Computed values

[r²SCAN] Ca2GaSbO6 in R-3: energy of formation = -2.47 eV/atom
[r²SCAN] ZrPdSi in Pnma, no spin: energy of formation = -1.04 eV/atom